{"compound": "orthorhombic Fe4CoPd6Pt7", "space_group": "Amm2", "method": "r²SCAN", "self-consistent anisotropy field in r2SCAN [T]": 2.9, "self-consistent magnetic hardness κ in r2SCAN": 1.26}